DFT results

F-doped Σ5 (310)[001] symmetric tilt grain boundary of bcc Ta, solute at its minimum-energy site, area per solute 1.04 nm²
functional: r2SCAN
distance between the fluorine solute and its closest tantalum neighbor: 2.12 Å
Bader partial charge of the F impurity atom: -0.87 e
Voronoi polyhedral volume of the F solute atom: 14.3 Å³